Computed values

## single Zr adatom at a type-A step edge (square microfacet) of Pt(111)
GGA-PBEsol results
remark: the adatom is metastable, as it's lower once it enters or rearranges the surface
minimum Pt distance at the step's foot: 2.56 Å
Bader charge at the step's foot: 1.66 e
unsigned Hirshfeld atomic spin moment at the foot of the step: 0.00 μB